Sr2GdCu3O7 (Pmmm) was studied in r2SCAN+U, where its formation energy equals -2.08 eV per atom.
Within HSE06, tetragonal CuTaF₆ (P4₂/mcm) is found to have a calculated least direct gap of 2.99 eV.